DFT results

[r2SCAN] fluorine on an interstitial interface site of an Y3Si5(0001) film on Si(111), sheet concentration of 1.3×10¹⁴ atoms/cm² (remark: an idealized interface; this method failed its lab check): electron Schottky barrier height = 0.09 eV, hole barrier height = 0.69 eV
[r²SCAN with HSE06 band edges] Si(110)/Lu3Si5 interface, with Ge segregated at the interface (remark: this method failed its lab check): n-type Schottky barrier height = 0.74 eV, p-type Schottky barrier height = 0.38 eV